Compound & Space group & Functional & Remark & Bulk modulus [GPa] \\
\hline
hexagonal Sr3PdAl3Ge2 & P-62m & MACE-MPA-0 (machine-learned potential) & - & 49 \\
triclinic TlHSnF6 & P1 & DFT (PBEsol) & - & 8 \\
Ag2CdGeS2Te2 & Fmm2 & DFT (PBEsol) & - & 54 \\
tetragonal La2W4SiGe3C2 & I4mm & DFT (PBEsol) & - & 183 \\
cubic BaSrGe & F-43m & DFT (PBEsol) & - & 25 \\
cubic MgLaScCd & F-43m & DFT (PBEsol) & - & 51 \\
monoclinic CsRbAgSb & P21/m & DFT (PBEsol) & - & 16 \\
AuInSe4 & C2/m & HSE06 hybrid DFT & doubtful: it relaxed to a cell whose proportions differ from the given one's by over 8% & 29 \\
monoclinic Ta2Ru2PtCo3 & C2/m & PET-OMat-S (machine-learned potential) & - & 238 \\
LuAu2AgGa2 & P-3m1 & DFT (PBEsol) & - & 110 \\
monoclinic ScSbSe3 & P21/m & PET-OMAD-S (machine-learned potential) & - & 26 \\
orthorhombic Sn3CuO4 & Amm2 & DFT-LDA & - & 42 \\
Nb4CN & P-3m1 & DFT (PBEsol) & - & 243 \\
rhombohedral SrCa2TeO6 & R-3 & HSE06 hybrid DFT & - & 107 \\
tetragonal TaCoAl5 & P4/mmm & PET-OMat-S (machine-learned potential) & - & 118 \\
B33 HfNi & Cmcm & PET-OMAD-S (machine-learned potential) & - & 146 \\
cubic LiCdCl3 & Pm-3m & DFT (PBEsol) & - & 36 \\
Rh3P3ICl5 & P31m & MACE-MPA-0+D3(BJ) (machine-learned potential) & - & 36 \\
tetragonal Cd4ZnTe5 & I-4m2 & PET-OMAD-S (machine-learned potential) & - & 41 \\
hexagonal NbRuPd & P63/mmc & MACE-MPA-0 (machine-learned potential) & - & 258 \\
cubic NaScOsH6 & F-43m & HSE06 hybrid DFT & - & 82 \\
tetragonal BeCd2Hg2Se5 & I-4m2 & DFT (PBEsol) & - & 56 \\
hexagonal CrCo2 & P63/mmc & SG4 & - & 275 \\
tetragonal ZnInGa & P4/nmm & HSE06 hybrid DFT & - & 51 \\
orthorhombic SrZn2AlSi & Imm2 & DFT (PBEsol) & - & 68 \\
RbAlTe2 & C2/c & SevenNet-l3i5 (machine-learned potential) & - & 9 \\
hexagonal Ni3AuSn2 & P6/mmm & DFT (PBEsol) & - & 137 \\
rhombohedral Mg3ZnGe8 & R-3m & DFT (PBEsol) & - & 56 \\
hexagonal LuCuO2 & P63/mmc & PET-OMAD-S (machine-learned potential) & - & 126 \\
triclinic NaAgHgGeSSe3 & P1 & DFT (PBEsol) & - & 30 \\
rhombohedral Pb3Si5 & R3m & MACE-MPA-0 (machine-learned potential) & - & 59 \\
tetragonal MgAg2SiTe4 & I-42m & DFT (PBEsol) & - & 46 \\